Simulation summary

[HSE06@PBE] SnC (P63mc), +1.6% uniaxial strain along [11-20]: computed band gap = 1.5 eV
[SevenNet-l3i5 (machine-learned potential)] ZrNbO4 (I-4m2, No. 119) (remark: without LO-TO splitting): highest phonon wavenumber at q = 0 (without LO–TO splitting) = 502 1/cm